Simulation summary

At the PBEsol + Landauer transport level, the bcc Mo Σ9 (114)[1-10] symmetrical tilt grain boundary containing Cl (interstitially segregated, 4.75 solute atoms per square nanometre) (remark: the same calculation in r2SCAN missed its lab check on pure metals' clean boundaries; the solute changed the boundary's structure) shows a solute contribution to the specific grain boundary resistance of 0.25 fΩ m², a specific resistance of 1.09 fΩ m², a mean electron reflectance of 58.0 % and a Landauer conductance per unit area of 0.5316 ×10¹⁵ S/m².
According to PBEsol + Landauer transport, S on the Co site at the Σ11 (113)[1-10] symmetric tilt grain boundary of fluorite-structured CoSi2 (solute concentration per unit boundary area: 2.13 nm⁻²) (remark: the same calculation in r2SCAN missed its lab check on pure metals' clean boundaries; may not be converged) has a solute contribution to the specific grain boundary resistance of 0.64 fΩ m², a specific resistance of 2.51 fΩ m², a mean electron reflectance of 67.0 % and a Landauer conductance per unit area of 0.2669 ×10¹⁵ S/m².